DFT results

## tetragonal Pd$_2$EuGe$_2$ (P4/nmm, tetragonal)
PBE results
volume: 20 A^3/atom